Computed values

crystal & space group & theory & clamped-ion dielectric permittivity within GGA-PBEsol \\
\hline
Tl2BiInS4 & R-3m & PBEsol, on the structure from r2SCAN & 12.68 \\